One N2 molecule in amorphous Si3N4 (at one cell's lowest site, centred 2.16 Å from the nearest atom of the undisturbed glass, closest contact N to N 2.33 Å, at rest) was studied in r2SCAN+rVV10 (remark: a learned potential made the glass; for the intact gas, which may also react with the glass), where its harmonic wavenumber of the guest with the glass held still (highest mode) equals 2390 cm-1, its harmonic wavenumber of the guest with the glass held still (2nd highest mode) equals 410 cm-1, its harmonic wavenumber of the guest with the glass held still (3rd highest mode) equals 360 cm-1, its harmonic wavenumber of the guest with the glass held still (4th highest mode) equals 280 cm-1, its harmonic wavenumber of the guest with the glass held still (5th highest mode) equals 250 cm-1 and its harmonic wavenumber of the guest with the glass held still (6th highest mode) equals 160 cm-1.
One NH3 molecule in amorphous SiOC (9 at.% C, no H, modeled as Si42C10O64) (static structure, most stable location in one simulation box, center-to-nearest-atom distance in undisturbed glass: 2.38 Å, shortest contact: N···Si 1.97 Å) was studied in r2SCAN+rVV10 (remark: the glass is a bond-switching model; for the intact gas, which may also react with the glass), where its harmonic wavenumber of the guest with the glass held still (7th highest mode) equals 800 cm-1, its harmonic wavenumber of the guest with the glass held still (8th highest mode) equals 740 cm-1, its harmonic wavenumber of the guest with the glass held still (9th highest mode) equals 420 cm-1, its harmonic wavenumber of the guest with the glass held still (10th highest mode) equals 250 cm-1 and its harmonic wavenumber of the guest with the glass held still (11th highest mode) equals 220 cm-1.